With rev-vdW-DF2, we obtain for the band of the C-C stretch of CH bonded to two C and Hf (mixed with the bend of CH bonded to two C and Hf; the higher in wavenumber of 2 such; 4 modes per cell) at the reacting site before the step O-Hf(C5H5)2Cl* + H2O → O-Hf(C5H5)2(OH)* + HCl (earlier: HfCp2Cl2 binds at O-H and loses Cl as HCl) on α-cristobalite SiO2(101) with 4.9 single silanols per nm² (1.6 nm² cell) an average length of the bonds undergoing the stretching vibration of 1.421 Å.

Calculations on the band of the symmetric N-H stretch of hydrogen-bonded NH2 bonded to Si (mixed with the antisymmetric N-H stretch of weakly hydrogen-bonded NH2 bonded to Si; one mode per cell) at the reacting site before the step N-H* + SiMe3(NMe2) → N-SiMe3* + HNMe2 on amorphous Si3N4 with 4.3 NH2 and 4.3 NH per nm² (1.2 nm² cell) with rev-vdW-DF2 (remark: one small patch, and a learned potential made the glass) yield an average length of the bonds undergoing the stretching vibration of 1.018 Å.

With r2SCAN+rVV10, we obtain for the band of the Ga-O stretch of OH bonded to Ga (one mode per cell) at the reacting site before the step O-H* + O-Si(SiCl3)Cl2* → (O)2Si(SiCl3)Cl* + HCl (earlier: Si2Cl6 binds at O-H and loses Cl as HCl; SiCl3 = trichlorosilyl) on amorphous InGaZnO4 with a surface OH density of 6.9 nm⁻² (slab model with a cell area of 1.2 nm²) (remark: one small patch, and a learned potential made the glass) an average length of the bonds undergoing the stretching vibration of 1.825 Å and a k∥ (Cartesian, interatomic, along the bond) of 16.1 eV/Å².

Calculations on the band of the Si-H stretch of SiH bonded to three Si (one mode per cell) beside the reacting site before the step H2O(g) → OH* + H* (at two bonded surface atoms (bare Si and bare Si)) on otherwise H-terminated Si(110) (slab model with a cell area of 1.3 nm²) with PBEsol yield an average length of the bonds undergoing the stretching vibration of 1.509 Å.

With rev-vdW-DF2, we obtain for the band of the symmetric C-H stretch of CH3 bonded to Ru (one mode per cell) at the reacting site after the step Pt(MeCp)Me3 → Pt(MeCp)Me2* + Me* on Ru(0001), with a quarter layer of O in hcp hollows (2×2) (1.0 nm² cell) (remark: the product may have lower forms) an average length of the bonds undergoing the stretching vibration of 1.102 Å.

Calculations on the band of the Hf-O stretch of OH bonded to three Hf (mixed with the symmetric Hf-O stretch of OH bonded to two Hf; the higher in wavenumber of 2 such; one mode per cell) at the reacting site before the step O-H* + O-HfCl3* → (O)2HfCl2* + HCl (earlier: HfCl4 binds at O-H and loses Cl as HCl; one surface proton had also moved) on hydroxylated m-HfO2(001) surface at a bridging OH coverage of 7.6 nm⁻² (slab model with a cell area of 1.1 nm²) with PBEsol yield an average length of the bonds undergoing the stretching vibration of 2.118 Å.